First-principles data

monoclinic Mo₃Te₈Zr [Pm, No. 6] by vdW-DF-cx => average DOS within approximately ±0.4 eV of the Fermi level 0.534 states/eV per atom
trigonal Ag₃Co₂Cu₁₁ [P3m1, No. 156], -2.4% uniaxial strain along [0001] by LDA => average DOS within approximately ±0.4 eV of the Fermi level 0.510 states/eV per atom, spin polarization near E_F -37.31 %, highest spin moment of any atom 1.503 Bohr magnetons, strain-induced change in total energy 5.278 meV per atom, axial stress under uniaxial loading (tensile positive) -5.837 GPa
cubic Hg₃Mn₄Pd [Im3̄m, No. 229] by r²SCAN (remark: doubtful: the average over energy may be far from the value at the Fermi level itself, and can even change the other way) => average DOS within approximately ±0.4 eV of the Fermi level 0.507 states/eV per atom
orthorhombic Co₂NiSi₂Ti [Pmc2₁, No. 26], +3% uniaxial strain along [100] by PBEsol => average DOS within approximately ±0.4 eV of the Fermi level 0.713 states/eV per atom, strain-induced change in total energy 4.841 meV per atom, axial stress under uniaxial loading (tensile positive) 4.757 GPa
rhombohedral Al₅Ta [R3̄c, No. 167], +2.25% uniaxial strain along [0001] by LDA => average DOS within approximately ±0.4 eV of the Fermi level 0.300 states/eV per atom, axial stress under uniaxial loading (tensile positive) 5.169 GPa
orthorhombic CoMn₂Ni [Pmmm, No. 47] by r²SCAN (remark: doubtful: the average over energy may be far from the value at the Fermi level itself, and can even change the other way) => average DOS within approximately ±0.4 eV of the Fermi level 0.805 states/eV per atom, spin polarization near E_F -43.49 %
trigonal CMoN₂Ti₂ [P3̄m1, No. 164], +0.8% uniaxial strain along [1-100] by r²SCAN => average DOS within approximately ±0.4 eV of the Fermi level 0.391 states/eV per atom, strain-induced change in total energy 0.785 meV per atom, axial stress under uniaxial loading (tensile positive) 3.420 GPa
orthorhombic ordered Zr₀.₂₅Ti₀.₇₅Si [Cmc2₁, No. 36], +3% biaxial strain in the (100) plane, other dimensions held by r²SCAN => average DOS within approximately ±0.4 eV of the Fermi level 0.402 states/eV per atom, strain-induced change in total energy 28.70 meV per atom, mean in-plane stress σ_∥ (positive = tensile) 9.146 GPa
tetragonal Fe (iron) [I4/mmm, No. 139], -0.5% biaxial strain in the (001) plane by PBE => average DOS within approximately ±0.4 eV of the Fermi level 1.233 states/eV per atom, highest spin moment of any atom 1.588 Bohr magnetons, strain-induced change in total energy 0.871 meV per atom, mean in-plane stress σ_∥ (positive = tensile) -2.486 GPa [experimental value: unstrained Fe (γ (fcc)): ordered moment 0.7 μB (for Fe, precipitates in fcc copper, 1.5-4.6 K, neutron diffraction)]
CsW3Cl9 [P-3], -1.6% biaxial strain in the (0001) plane by optB88-vdW (remark: doubtful: the average over energy may be far from the value at the Fermi level itself, and can even change the other way) => average DOS within approximately ±0.4 eV of the Fermi level 0.358 states/eV per atom
tetragonal ordered Cd₁.₅Mg₀.₅CuO₃ [P4mm, No. 99] by LDA => average DOS within approximately ±0.4 eV of the Fermi level 0.323 states/eV per atom
S2MoO9 [Cmmm] by PBEsol => average DOS within approximately ±0.4 eV of the Fermi level 0.253 states/eV per atom
hexagonal S₄Se₄W₃Zr [P6̄m2, No. 187], +1.2% biaxial strain in the (0001) plane by PBEsol => average DOS within approximately ±0.4 eV of the Fermi level 0.210 states/eV per atom
orthorhombic GaMg₁₄W [Amm2, No. 38] by PBEsol => average DOS within approximately ±0.4 eV of the Fermi level 0.542 states/eV per atom
monoclinic AlAs₃In₅N₃ [Cm, No. 8], +2.25% uniaxial strain along [010], other dimensions held by PBE => average DOS within approximately ±0.4 eV of the Fermi level 0.063 states/eV per atom, strain-induced change in total energy 3.567 meV per atom, axial stress under uniaxial loading (tensile positive) 2.575 GPa
rhombohedral Al₅Co [R3̄c, No. 167], on the lattice of MoAl5 by PBEsol => average DOS within approximately ±0.4 eV of the Fermi level 0.668 states/eV per atom